* Si2GeC (P3m1): GFN1-xTB (tight binding) (remark: doubtful: the cell and its end members may not have kept one structure) energy relative to the composition-weighted average of SiC and SiGe in their P63mc forms 262.2 meV/atom